DFT results

CoOF in Pmn21; r²SCAN+U; net spin moment 0.0 μB/atom
CuNi2Mn in I4/mmm; PBE; net spin moment 0.0 μB/atom